With DFT (r2SCAN), we obtain for a regular Si-Si bond near the interface of SiO2 on Si(001) under 1.5% biaxial compression (1.5 Å into Si from interface 1, site bonded to 1 O and 3 Si) (remark: one site in one model; one charge is only metastable; a lower state of another sort isn't counted; the same calculation in HSE06 missed its lab check) a transition level above valence band of Si (+2/0) of -0.82 eV.